DFT results

tetragonal MoNiTi2 [#123] by DFT-r2SCAN => enthalpy of formation -0.27 eV per atom
tetragonal FeGeIrTi [#119] by RPA@r2SCAN => enthalpy of formation -0.49 eV per atom
orthorhombic Ge2MgS2Se [#71] by PET-OMat-S (machine-learned potential) => enthalpy of formation -0.56 eV per atom
monoclinic BaO3Sb [#12] by DFT-r2SCAN => enthalpy of formation -2.20 eV per atom
RbKNaSb [P63mc] by DFT-PBEsol => enthalpy of formation -0.42 eV per atom
trigonal Cd3Se2Te2Zn [#156] by DFT-r2SCAN => enthalpy of formation -0.65 eV per atom
orthorhombic As4La3Y [#65] by DFT-PBEsol => enthalpy of formation -1.54 eV per atom
Cu3TaSeS2Te [Cm] by PET-OMat-S (machine-learned potential) => enthalpy of formation -0.52 eV per atom
InRuAs [P-62m] by DFT (LDA) => enthalpy of formation 0.19 eV per atom
cubic Cu4MgTi [#216] by DFT (LDA) => enthalpy of formation -0.08 eV per atom
trigonal CN2Zr3 [#164] by DFT (LDA) => enthalpy of formation -1.80 eV per atom
orthorhombic CuPt5 [#65] by MACE-MPA-0 (machine-learned potential) => enthalpy of formation -0.07 eV per atom
trigonal S6SnTaZr [#156] by SOGGA (remark: doubtful: it includes the strain energy of another functional's geometry) => enthalpy of formation -0.98 eV per atom
orthorhombic Fe3Ga2InNb3Ni3 [#44] by MS-B86bl (remark: doubtful: it includes the strain energy of another functional's geometry) => enthalpy of formation -0.26 eV per atom
monoclinic Au5Ge [#12] by DFT-r2SCAN => enthalpy of formation 0.10 eV per atom
rhombohedral Hg3MgS2Te2 [#160] by DFT (LDA) (remark: doubtful: it includes the strain energy of another functional's geometry) => enthalpy of formation -0.44 eV per atom